DFT results

## fluorinated anatase TiO2(001) (F_term = 4.7 nm⁻²), etch step *TiF + HCl(g) → *TiF-Cl + H (on 1 O) (HCl splitting its H-Cl bond), A = 1.28 nm² per surface cell
r²SCAN+rVV10 results
remark: the saddle covers only a later part of the step
ZPVE correction to the activation barrier from the adsorbed state: -0.05 eV
ZPE correction to ETS (referenced to separated reactants): -0.01 eV

## Ge(100)-(2×1), with one Cl on each dimer atom, etch step (*Ge)2(*GeCl)GeCl + F(g) → (*Ge)2GeClF + *GeCl• (F• breaking the Ge-Ge dimer bond), 1.28 nm² cell
r²SCAN+rVV10 results
remark: its electronic state is in doubt; the saddle covers only a later part of the step
zero-point energy (ZPE) contribution to the barrier height, relative to the path's starting point: -0.01 eV
ZPE correction to ETS (referenced to separated reactants): 0.03 eV

## hydroxylated wurtzite ZnO(10-10), with 3.0 terminal OH, 3.0 bridging OH and 3.0 H2O per nm², reaction O-H* + SiH(NMe2)3 → O-SiH(NMe2)2* + HNMe2 (first ligand exchange), 1.34 nm² cell
r²SCAN+rVV10 results
difference in zero-point energy between the transition state and the adsorbed state: -0.10 eV
zero-point vibrational energy (ZPVE) correction to the TS energy, relative to the separated reactants: -0.09 eV
ΔZPE_ads before reaction: 0.01 eV
ZPE contribution to the overall reaction energy, with reactants and products both at infinite separation: 0.05 eV

## (101) surface of α-cristobalite SiO2 with 4.9 F/nm², ligand transfer F* + B(CH3)3 → CH3* + BF(CH3)2, which hands CH3 to a top Si atom (originally bonded to 3 O and 1 F), A = 1.63 nm² per surface cell
r²SCAN+rVV10 results
ZPVE correction to the activation barrier from the adsorbed state: 0.04 eV
ZPE correction to ETS (referenced to separated reactants): 0.07 eV
zero-point energy correction to the pre-reaction adsorption energy: 0.04 eV
ZPE(separated products) − ZPE(separated reactants): 0.01 eV

## AlN(10-10), with one NH2 on each top Al and one H on each top N, reaction N-H* + N-Ga(NH2)2* → (N)2Ga(NH2)* + NH3 (condensation; following N-H* + GaMe3 → N-GaMe2* + CH4 and then N-GaMe2* + NH3 → N-GaMe(NH2)* + CH4 and then N-GaMe(NH2)* + NH3 → N-Ga(NH2)2* + CH4; the grafted Ga is bonded to one N and one NH2 of the surface), 0.93 nm² cell
r²SCAN+rVV10 results
ΔZPE‡: -0.11 eV
ZPE contribution to the reaction energy, taken to the separated products: -0.12 eV

## otherwise clean AlSb(110), reaction H2(g) + CH3* → H* + CH4(g) (exchange with a surface group; the molecule's H atom bonds to the surface group's C atom, and the rest of the molecule stays on the surface) at a surface Al atom, a neighbouring Sb bears H, 1.61 nm² cell
r²SCAN+rVV10 results
difference in zero-point energy between the transition state and the adsorbed state: 0.02 eV
zero-point vibrational energy (ZPVE) correction to the TS energy, relative to the separated reactants: 0.07 eV
ΔZPE_ads before reaction: 0.05 eV
ZPE contribution to the overall reaction energy, with reactants and products both at infinite separation: 0.16 eV

## (010) surface of fluorinated β-Ga2O3, 11.6 F atoms/nm², ligand transfer F* + CH3COCl → Cl* + CH3COF, which hands Cl to a top Ga atom (originally bonded to 3 F and 2 O), A = 1.37 nm² per surface cell
r²SCAN+rVV10 results
remark: the saddle covers only part of the step; the surface is metastable, as it has a lower form
ZPVE correction to the activation barrier from the adsorbed state: -0.04 eV
ZPE correction to ETS (referenced to separated reactants): 0.01 eV

## Ta(110) clean surface, reaction AlMe2(OiPr) → AlMe(OiPr)* + Me* (dissociative adsorption), lateral cell area of 1.23 nm²
r²SCAN+rVV10 results
remark: the saddle may be that of another motion
difference in zero-point energy between the transition state and the adsorbed state: -0.02 eV
zero-point vibrational energy (ZPVE) correction to the TS energy, relative to the separated reactants: -0.03 eV

## bare InP(111)A(2×2) slab, reaction Sb(CH3)3(g) → Sb(CH3)2* + CH3* (dissociative adsorption; Sb(CH3)2 goes to the P atom and CH3 to the In atom) at two bonded surface atoms (bare In and bare P), lateral cell area of 1.80 nm²
r²SCAN+rVV10 results
remark: its electronic state is in doubt
difference in zero-point energy between the transition state and the adsorbed state: -0.05 eV
zero-point vibrational energy (ZPVE) correction to the TS energy, relative to the separated reactants: -0.01 eV

## SnF4(001), ligand transfer F* + TiCl4 → Cl* + TiFCl3, which hands Cl to a top Sn atom (originally bonded to 6 F; already with 1 Cl in place of as many F), A = 1.65 nm² per surface cell
r²SCAN+rVV10 results
remark: the saddle may be that of another motion
ZPVE correction to the activation barrier from the adsorbed state: 0.02 eV
ZPE correction to ETS (referenced to separated reactants): 0.03 eV

## α-Al2O3(0001) bearing 15.3 bridging OH per nm² (hydroxylated), reaction O-H* + InMe2(dmp) → O-InMe(dmp)* + CH4 (first ligand exchange; dmp = 3-dimethylaminopropyl), lateral cell size 1.37 nm²
r²SCAN+rVV10 results
ZPE(TS) − ZPE(adsorbed reactants): -0.13 eV
ZPE contribution to the barrier height measured from the separated reactants: -0.11 eV
ΔE_ZPE of reaction, separated products minus separated reactants: -0.03 eV

## β-Si3N4(0001) with 6.0 NH2 and 6.0 NH per nm², etch step (*N)2Si(OH)2 + H2O(g) + NH3(g) → (*N)Si(OH)3 + *NH + NH3(g) (H2O breaking the Si-N back bond, with NH3 as the proton's relay; once the site has reacted with 1 H2O; the site also has a dative bond to *NH2), 1.50 nm² cell
r²SCAN+rVV10 results
remark: other bonds change too; the saddle covers only a later part of the step
ZPVE correction to the activation barrier from the adsorbed state: -0.06 eV
ZPE correction to ETS (referenced to separated reactants): 0.13 eV

## GaAs (110) surface, OH:Ga = 1:1 and H:As = 1:1 in the top layer, OH on Ga and H on As, reaction O-H* + InMe3 → O-InMe2* + CH4 (first ligand exchange), lateral cell area of 1.35 nm²
r²SCAN+rVV10 results
difference in zero-point energy between the transition state and the adsorbed state: -0.12 eV
zero-point vibrational energy (ZPVE) correction to the TS energy, relative to the separated reactants: -0.04 eV
ΔZPE_ads before reaction: 0.09 eV
ZPE contribution to the overall reaction energy, with reactants and products both at infinite separation: 0.05 eV

## otherwise H-covered 3C-SiC(001)-2×1, reaction H(g) + Cl* → HCl(g) (abstraction by a radical) at a surface Si atom, neighbouring Si atom carrying H, lateral cell area 1.52 nm²
r²SCAN+rVV10 results
difference in zero-point energy between the transition state and the adsorbed state: 0.02 eV
zero-point vibrational energy (ZPVE) correction to the TS energy, relative to the separated reactants: 0.03 eV
ΔZPE_ads before reaction: 0.02 eV
ZPE contribution to the overall reaction energy, with reactants and products both at infinite separation: 0.13 eV

## Si(100)-(2×1), with one F on each dimer atom, etch step Cl2(g) → Cl (on a further Si and a further Si) + Cl (on the site's own Si), with the surface's Si-Si parted (the first reaction of Cl2 near the Si-Si back bond of (*Si)2SiF2; once the site has reacted with 1 F2), 1.18 nm² cell
r²SCAN+rVV10 results
change in zero-point energy from the adsorbed reactant to the transition state: 0.00 eV
zero-point vibrational energy (ZPVE) contribution to the transition state energy relative to isolated reactants: 0.01 eV
ZPE correction to E_ads (before reaction): 0.02 eV
ZPE correction to the reaction energy (separated reactants → product): 0.02 eV

## clean TiN(100), etch step *NH2 + *NH → *N + NH3(g) (NH3 forming from NH2 and a neighbouring NH; once the site has reacted with 3 HBr), A = 1.16 nm² per surface cell
r²SCAN+rVV10 results
remark: the initial surface may have a lower form; the reference surface relaxed to a lower form; the saddle covers only a later part of the step
zero-point energy correction to the barrier height: -0.11 eV